Simulation summary

Within HSE06-D3(BJ)//r²SCAN+rVV10, the reaction O-H* + ZrCp(NMe2)3 → O-Zr(C5H5)(NMe2)2* + HNMe2 (ZrCp(NMe2)3 = (cyclopentadienyl)tris(dimethylamido)zirconium) at a full inhibitor layer of (dimethylamino)trimethylsilane (bound by SiMe3(NMe2) + H* → SiC3H9* + C2H7N; 2.5 per nm²) on amorphous HfO2 with 6.7 OH per nm² (1.19 nm² cell) (remark: not checked against measurements; a surface atom is drawn up, over an unknown barrier; an unconfirmed saddle; one patch of a glass that a learned potential made) is found to have a ΔE<sub>TS</sub> (vs. separated reactants) of 1.22 eV and an activation energy from the adsorbed state of 2.12 eV.

Within optB88-vdW//r²SCAN+rVV10, the reaction [C4H9S]* + RuCpEt(CO)2 → [C4H9S]Ru(C5H5)Et(CO)* + CO (RuCpEt(CO)2 = dicarbonyl(cyclopentadienyl)(ethyl)ruthenium) at a full inhibitor layer of butanethiol (bound by BuSH → C4H9S* + ½ H2; 5.6 per nm²), less one molecule per cell, on bare TiN(100) (1.78 nm² cell) (remark: not checked against measurements; other bonds change too; the reference layer relaxed to a lower form) is found to have a ΔE<sub>rxn</sub> (separated reactants → separated products) of 1.76 eV.

The reaction [C8H17S]* + Mo(CO)6 → [C8H17S]Mo(CO)5* + CO at a full inhibitor layer of 1-octanethiol (bound by OctSH → C8H17S* + ½ H2; 6.1 per nm²) on clean (110) facet of W (surface cell area 1.48 nm², p = 10 Pa) was studied in transition-state theory on r²SCAN+rVV10 (remark: not checked against measurements; from a constrained structure, not a true saddle; with estimated vibrations), where its Arrhenius activation energy of the reaction from the adsorbed state at 250 °C equals 4.03 eV, its log10 of the first-order pre-exponential factor for reaction of the adsorbed species in s⁻¹ at 250 °C equals 10.0, its common logarithm of the forward reaction rate coefficient (per second, from the adsorbed state) at 250 °C equals -28.8 and its log10 of the reactive sticking probability at 250 °C equals -43.4.

The reaction Ru(EtCp)2 → C14H17Ru* + H* (by C-H scission; Ru(EtCp)2 = bis(ethylcyclopentadienyl)ruthenium) at a full inhibitor layer of benzenethiol (bound by PhSH → C6H5S* + ½ H2; 1.9 per nm²), less one molecule per cell, on clean (0001) facet of Ru (surface cell area 1.57 nm², p = 10 Pa) was studied in transition-state theory on rev-vdW-DF2//r²SCAN+rVV10 (remark: not checked against measurements; an unconfirmed saddle; the inhibitors move aside, over an unknown barrier; with estimated vibrations), where its Arrhenius activation energy of the reaction from the adsorbed state at 250 °C equals 0.64 eV, its common logarithm of the forward reaction rate coefficient (per second, from the adsorbed state) at 250 °C equals 6.9, its base-10 logarithm of the reverse rate coefficient in s⁻¹ at 250 °C equals 7.0 and its log10 of the reactive sticking probability at 250 °C equals 0.0.